DFT results

Task: estimate the scalar-relativistic PBE0 result for a pair of neutral Cl and Bi atoms in vacuum (lowest electronic state found, relative to the separate atoms) (remark: not checked against measurements; lacks spin-orbit coupling, which matters here).
Answer: interaction energy (1 Å apart) 176.7 eV, interaction energy (1.1 Å apart) 118.4 eV, interaction energy (1.2 Å apart) 79.91 eV, interaction energy (1.3 Å apart) 53.57 eV, interaction energy (1.4 Å apart) 35.29 eV and interaction energy (1.5 Å apart) 22.57 eV

Task: estimate the LAK on r2SCAN geometries result for a Ga atom (bonded to 5 O; 3.78 Å from the defect) at interstitial H (charge -1; as H on metal; nearest metals Ga at 1.6 Å, Zn at 2.0 Å, Ga at 2.6 Å, Zn at 3.1 Å and In at 3.2 Å) in amorphous InGaZnO4 of low density (5.53 g/cm³) (remark: such values missed their lab check; a learned potential made the glass; usually not the lowest form at this charge).
Answer: quadrupole coupling C_Q of ⁷¹Ga 9.7 MHz

Task: estimate the r2SCAN-D4//ωB97X-D3(BJ) result for the gas-phase dissociative electron attachment e⁻ + InEt2Cl → InEtCl⁻ + C2H5 (remark: not checked against measurements).
Answer: thermochemical threshold energy at 0 K 0.17 eV

Task: estimate the r2SCAN-D4//ωB97X-D3(BJ) result for the gas-phase dissociation CuCp(SMe2) → CuCp + Me2S (remark: not checked against measurements).
Answer: bond dissociation energy at 0 K 1.97 eV

Q: What does a collision-limit estimate on r2SCAN-D4//PBE0-D3(BJ) give for the gas-phase reaction Zr(NMe2)3(iPr-amd) → Zr(NMe2)3 + iPr-amd (iPr-amd: N,N'-diisopropylacetamidinato) (remark: not checked against measurements)?
A: The log10 of an upper bound on the high-pressure rate constant in s⁻¹ (200 °C) is -25.3, the log10 of an upper bound on the high-pressure rate constant in s⁻¹ (300 °C) is -17.2 and the log10 of an upper bound on the high-pressure rate constant in s⁻¹ (400 °C) is -11.5.

Task: estimate the HSE06 on r2SCAN+rVV10 geometries result for a polar o-phase (Pca21) ZrO2 (011) film with 8 layers of metal ions and vacuum on both sides (polar axis c, at -1.5% biaxial strain, with 1 × (OH⁻ added on the positive face and H⁺ added on the negative face) per 37 Å² cell) (remark: not checked against measurements; sensitive to the arrangement of H; the k-mesh can miss a band edge).
Answer: electron affinity (from the bulk band edge, polarization's positive face) 2.45 eV and electron affinity (from the bulk band edge, polarization's negative face) 1.40 eV

Q: What does rev-vdW-DF2 give for loss of one H atom from adsorbed CH3CH2CH2 to the surface, forming CH3CH2CH* and H*, on Al-terminated Al3Ti(110) (remark: not checked against measurements)?
A: The reaction energy (each species adsorbed separately) is 0.20 eV.

Task: estimate the PBE0-D3(BJ)//ωB97X-D3(BJ) result for dissociative ionization of gaseous C2H3Cl to CHCl⁺ + CH2 + 2e⁻ by electron impact (parent molecule: chloroethylene).
Answer: thermochemical threshold energy at 0 K 16.07 eV